When the gas-phase reaction MoCl5(hmds) → MoCl5 + hmds (hmds: bis(trimethylsilyl)amido) is calculated with PBE0-D3(BJ) (remark: not checked against measurements), the bond dissociation enthalpy (BDE) at 298 K is 138.1 kJ mol⁻¹ and the reaction entropy at 298 K and 1 bar is 230 J/(mol K).
When the gas-phase reaction WF5(OEt) → WF5 + OEt is calculated with ωB97M-V//PBE0-D3(BJ) (remark: not checked against measurements; unsure, as CCSD(T) disagrees), the bond dissociation enthalpy (BDE) at 298 K is 362.1 kJ mol⁻¹, the ΔG_rxn at 298 K and 1 bar is 302 kJ mol⁻¹, the ΔG_rxn at 500 K and 1 bar is 260 kJ mol⁻¹ and the ΔG_rxn at 700 K and 1 bar is 219 kJ mol⁻¹.
We ran r2SCAN-D4//PBE0-D3(BJ) on the gas-phase reaction Sn(allyl)2 → Sn(allyl) + allyl (remark: not checked against measurements) and found that its bond dissociation enthalpy (BDE) at 298 K is 156.2 kJ mol⁻¹.
We ran CCSD(T)//PBE0-D3(BJ) on the gas-phase reaction LaCp2(NH2) → LaCp2 + NH2 (remark: not checked against measurements; a large T1 diagnostic) and found that its bond dissociation enthalpy (BDE) at 298 K is 398.2 kJ mol⁻¹.